Calculated properties

crystal  space group  system  theory  remark  ⁶⁹Ga isotropic hyperfine coupling [MHz]  anisotropic part (A∥ − a_iso)/2 of the ⁶⁹Ga hyperfine interaction [MHz]
wurtzite GaN  P63mc  Ca on Ga's site next to Ge on Ga's site, charge +1, spin 1/2, about C1 symmetry, nucleus: Ga with 4 N at 1.92 to 1.96 Å, 1.96 Å from the atom with the most spin, the higher in isotropic coupling's size of 2 such  r²SCAN on HSE06 geometries  the isotropic part lacks core polarization; in a test radical the isotropic part was over 25% off the all-electron value  -90.3  2.11